First-principles data

crystal, system, functional, remark, result
the reaction Mo(CH2CHCHCH2)* + O* → Mo* + CH2CHCH(CH2)O* on Mo(110), -, harmonic transition-state theory on r2SCAN+rVV10//rev-vdW-DF2, "the same calculation in rev-vdW-DF2 missed its lab check on barriers; the path may rise further; a much lower path may exist; only an estimate, as no saddle converged", "log10 of the forward rate coefficient in s⁻¹ per surface site at 200 °C, for unit coverages of the reactants -19.9; log10 of the forward rate coefficient in s⁻¹ per surface site at 300 °C, for unit coverages of the reactants -14.2; log10 of the forward rate coefficient in s⁻¹ per surface site at 400 °C, for unit coverages of the reactants -10.1; log10 of the reverse rate constant in s⁻¹ at 300 °C, per site at unit coverages 4.0"
Langmuir-Hinshelwood step hfac* + H2O* → Hhfac* + OH* on Ru(0001), "Hhfac: hexafluoroacetylacetone (enol), hfac: hexafluoroacetylacetonate", harmonic transition-state theory on rev-vdW-DF2, this method missed its lab check on barriers; a lower minimum lies just before the saddle, "log10 of the forward rate coefficient in s⁻¹ per surface site at 200 °C, for unit coverages of the reactants 11.1; log10 of the forward rate coefficient in s⁻¹ per surface site at 300 °C, for unit coverages of the reactants 11.2; log10 of the forward rate coefficient in s⁻¹ per surface site at 400 °C, for unit coverages of the reactants 11.2"